Computed values

| crystal | symmetry | functional | remark | incompressibility [GPa] |
|---|---|---|---|---|
| orthorhombic NbZrB₄ | Immm | PBEsol | - | 275 |
| tetragonal NiLaCa | I4mm | MACE-MPA-0 (machine-learned potential) | - | 30 |
| tetragonal PtCoY₂C | P4/mmm | PBEsol | - | 137 |
| monoclinic Al₂AuPdTa₂ | C2/m | PBEsol | - | 196 |
| Bi3Sb2Te | P-3m1 | PET-OMat-S (machine-learned potential) | doubtful: it relaxed to a cell whose proportions differ from the given one's by over 8% | 48 |
| rhombohedral ZrBi₂CaO₆ | R-3 | MACE-MPA-0 (machine-learned potential) | - | 87 |
| monoclinic AgCu₅O₂ | Cm | PBEsol | - | 124 |
| tetragonal ZrSc₂Mg | P4mm | PET-MAD-S 1.6 (machine-learned potential) | - | 54 |
| cubic SnIrZrLi | F-43m | PBEsol | - | 152 |
| Zr2Ir3Al2 | R-3m | PET-OMat-S (machine-learned potential) | - | 167 |
| tetragonal BiHfTi₂ | P4/mmm | PBEsol | - | 113 |
| orthorhombic PtTa₄ | Fmmm | PBEsol | - | 225 |
| trigonal Zr₃SSeTe₄ | P3m1 | r2SCAN+rVV10 | - | 30 |
| orthorhombic Ga₂MgGeN₄ | Pmm2 | LDA | - | 176 |
| triclinic Ga₄Pb₃CdO₁₀ | P1 | SevenNet-0 (machine-learned potential) | - | 30 |
| rhombohedral Rb₃TeO₃F₃ | R3 | PBEsol | - | 32 |
| tetragonal ScY₂ZnN | P4/mmm | PET-OMAD-S (machine-learned potential) | - | 91 |
| rhombohedral PtPdH₆ | R-3 | HSE06 | - | 27 |
| tetragonal ScBa₂O₄ | I4/mmm | PBEsol | - | 101 |
| rhombohedral RhIr | R-3m | r²SCAN | - | 332 |
| tetragonal In₅CuBa | P4/mmm | PBEsol | - | 47 |
| rhombohedral TlSr₂NaCl₆ | R3 | PET-OMAD-S (machine-learned potential) | - | 23 |
| W2IrNi | P4/mmm | PET-OMAD-S (machine-learned potential) | - | 295 |
| monoclinic Al₆AsPS₄ | C2/m | PBEsol | - | 86 |
| orthorhombic MgAsTe | Pmn2₁ | PBEsol | - | 44 |
| monoclinic Ga₂In₂STe₃ | Pm | HSE06+D3(BJ) | - | 29 |
| orthorhombic Bi₃AuCu₂Sr₆ | Immm | PBEsol | - | 37 |
| orthorhombic CuPtMo₂ | Pmm2 | PET-OMat-S (machine-learned potential) | - | 232 |
| monoclinic MoTa₂CN₂ | Pm | MACE-MPA-0 (machine-learned potential) | doubtful: it relaxed to a cell whose proportions differ from the given one's by over 8% | 262 |
| HfSn3Zr4C2 | Fmmm | MACE-MPA-0 (machine-learned potential) | - | 96 |
| Mn2FeNi | Pmm2 | SG4 | - | 295 |
| orthorhombic Ni₂Co₂PdPt | Imm2 | PBEsol | - | 228 |